Simulation summary

* α-Al2O3 (R-3c, rhombohedral), nitrogen interstitial (N_i), charge 0, spin 1/2, about C1 symmetry, nucleus: Al with 6 O at 1.72 to 1.98 Å, 2.51 Å from the atom with the most spin: r²SCAN on HSE06 geometries (remark: the isotropic part lacks core polarization) isotropic ²⁷Al hyperfine coupling a 12.1 MHz, axial ²⁷Al hyperfine coupling b (A∥ = a + 2b) 2.97 MHz
* wurtzite AlN (P63mc, hexagonal), carbon interstitial (C_i), charge +1, spin 1/2, about Cs symmetry, nucleus: Al with 4 N at 1.86 to 1.90 Å, 4.46 Å from the atom with the most spin, mean of 2 alike: HSE06 (remark: the isotropic part lacks core polarization) isotropic ²⁷Al hyperfine coupling a 6.25 MHz, axial ²⁷Al hyperfine coupling b (A∥ = a + 2b) 0.53 MHz